First-principles data

Task: estimate the detailed balance with unit sticking on RPBE//rev-vdW-DF2 result for MoOI adsorbed on the Mo(111) surface (remark: the same calculation in rev-vdW-DF2 missed its lab check on binding energies).
Answer: log10 k_des(200 °C) in s⁻¹ -43.3, log10 k_des(300 °C) in s⁻¹ -32.6 and log10 k_des(400 °C) in s⁻¹ -25.0